Q: What does HSE06 give for neutral S_Hg (site 1 of 3) in ordered Hg0.5Zn0.5S [Pm, no. 6] (24-atom simulation cell)?
A: The calculated largest energy gap near the Fermi level is 1.810 eV and the calculated energy gap between occupied and unoccupied states is 1.810 eV.